According to PBEsol, ordered Mg₀.₅Hg₀.₅S [I4̄2d] (remark: doubtful) has a mean electronic relative permittivity of 6.224 and a long-wavelength refractive index (mean over directions) of 2.495.